Computed values

Crystal	Symmetry	Functional	net magnetization [μ_B/atom]
Gd3AlCrS7	#1	r2SCAN	0.6